DFT results

Q: What does r2SCAN+U give for a (010)-oriented surface of monoclinic GeMnNa$_{2}$O$_{4}$ (Pc) (top layer NaMnO, then O, O and Ge)?
A: The computed surface gap is 2.40 eV.